Calculated properties

At the HISS level, orthorhombic Sn2STe(0 1 0) surface (Pmc21) (t_film = 9.2 Å) (remark: doubtful: it includes the strain energy of another functional's geometry) shows an E_surf of 0.21 J m-2.
According to DFT (PBEsol), MnP-type NiSi(0 0 1) surface (Pnma) (t_film = 8.3 Å) has an E_surf of 2.13 J m-2.
At the BLYP level, L11 CuAu(10-10) surface (t_film = 12.2 Å) (remark: doubtful: it includes the strain energy of another functional's geometry) shows an E_surf of 0.80 J m-2.
According to r²SCAN+rVV10, the (100) surface of Y2AuSi2 (P4/mbm) (6.8 Å film) (remark: doubtful: it includes the strain energy of another functional's geometry) has an E_surf of 1.47 J m-2.
According to DFT (PBEsol), tetragonal RhMg2(1 1 0) surface (I4/mmm) (t_film = 8.9 Å) has an E_surf of 1.47 J m-2.
According to DFT (PBEsol), orthorhombic Sn2BaTe3(1 1 0) surface (Pmc21) (t_film = 12.3 Å) has an E_surf of 0.39 J m-2.
At the r2SCAN meta-GGA level, tetragonal Al5Fe2Ti(1 0 0) surface (I4/mmm) (t_film = 5.9 Å) shows an E_surf of 1.81 J m-2.
According to HSE06 hybrid DFT, rhombohedral Ni3Ge2(0001) surface (R-3m) (t_film = 6.1 Å) (remark: doubtful: it includes the strain energy of another functional's geometry) has an E_surf of 1.46 J m-2.
At the DFT-LDA level, the (010) surface of V4NiGa (Cmmm) (12.4 Å film) (remark: doubtful: it includes the strain energy of another functional's geometry) shows an E_surf of 3.72 J m-2.
According to PBEsol+D3(BJ), orthorhombic Ga5PAs4(1 0 0) surface (Imm2) (t_film = 7.9 Å) (remark: doubtful: it includes the strain energy of another functional's geometry) has an E_surf of 1.04 J m-2.
At the PET-MAD-S 1.6 (machine-learned potential) level, tetragonal SnPbSe2(1 0 0) surface (P4/nmm) (t_film = 6.5 Å) shows an E_surf of 0.45 J m-2.
According to WC, the (11-20) surface of KCaBr3 (R-3) (7.6 Å film) (remark: doubtful: it includes the strain energy of another functional's geometry) has an E_surf of 0.21 J m-2.
At the AM05 level, monoclinic Cu2Au8Mn(0 0 1) surface (C2/m) (t_film = 12.1 Å) (remark: doubtful: it includes the strain energy of another functional's geometry) shows an E_surf of 1.61 J m-2.
At the HSE12 level, tetragonal HfMgSb(0 0 1) surface (P4/nmm) (t_film = 22.0 Å) (remark: doubtful: it includes the strain energy of another functional's geometry) shows an E_surf of 0.62 J m-2.
At the SOGGA level, tetragonal Cu2SrSi2(1 0 0) surface (I4/mmm) (t_film = 6.2 Å) (remark: doubtful: it includes the strain energy of another functional's geometry) shows an E_surf of 1.33 J m-2.
According to rev-vdW-DF2, cubic NiIrTiSc(1 1 0) surface (F-43m) (t_film = 10.9 Å) (remark: doubtful: it includes the strain energy of another functional's geometry) has an E_surf of 1.70 J m-2.
At the DFT-LDA level, the (001) surface of Ni3Al (Pmmn) (8.6 Å film) (remark: doubtful: it includes the strain energy of another functional's geometry) shows an E_surf of 2.29 J m-2.
According to HSE12s, rhombohedral GaCuAu2Sc4(11-20) surface (R-3m) (t_film = 9.4 Å) (remark: doubtful: it includes the strain energy of another functional's geometry) has an E_surf of 1.26 J m-2.
According to DFT (PBEsol), monoclinic AlGa3Pt2Sc2(0 1 0) surface (Cm) (t_film = 8.4 Å) has an E_surf of 1.71 J m-2.
At the r²SCAN+D3(BJ) level, scheelite-type VScO4(0 0 1) surface (I41/a) (t_film = 13.2 Å) shows an E_surf of 0.93 J m-2.
According to r2SCAN meta-GGA, tetragonal GaIn2AsSb2(1 0 0) surface (I-4m2) (t_film = 11.0 Å) has an E_surf of 0.51 J m-2.
According to DFT (PBEsol), the (100) surface of Cs2PtHgBr6 (I4/mmm) (15.6 Å film) has an E_surf of 0.16 J m-2.
According to HSE06 hybrid DFT, rhombohedral Sn2Pd4YMg(11-20) surface (R-3m) (t_film = 4.6 Å) (remark: doubtful: it includes the strain energy of another functional's geometry) has an E_surf of 0.95 J m-2.
At the DFT (PBEsol) level, the (100) surface of Zr2Ta3Ge4 (P21/c) (13.0 Å film) shows an E_surf of 1.86 J m-2.
According to PET-MAD-S 1.6 (machine-learned potential), the (0001) surface of Cu6Al (R-3m) (14.3 Å film) has an E_surf of 1.60 J m-2.
According to GAM, tetragonal AlNiNO(1 0 1) surface (P4/nmm) (t_film = 15.6 Å) (remark: doubtful: it includes the strain energy of another functional's geometry) has an E_surf of 0.62 J m-2.
At the r²SCAN+rVV10 level, orthorhombic AlAsO4(1 0 0) surface (Cmmm) (t_film = 6.0 Å) shows an E_surf of 2.47 J m-2.
According to HSEsol, orthorhombic Pt3Si(1 0 0) surface (Pnma) (t_film = 11.0 Å) (remark: doubtful: it includes the strain energy of another functional's geometry) has an E_surf of 2.03 J m-2.
At the PET-OMat-S (machine-learned potential) level, orthorhombic NiMgSi(0 1 0) surface (Pnma) (t_film = 11.9 Å) shows an E_surf of 1.32 J m-2.
At the DFT (PBEsol) level, cubic Zn2Ni6C(1 1 1) surface (Fm-3m) (t_film = 16.6 Å) shows an E_surf of 2.22 J m-2.
At the DFT (PBEsol) level, the (11-20) surface of LaZnSi (P63/mmc) (4.2 Å film) shows an E_surf of 1.35 J m-2.
According to DFT-LDA, orthorhombic Zr2HfN(0 1 0) surface (Immm) (t_film = 8.8 Å) has an E_surf of 2.13 J m-2.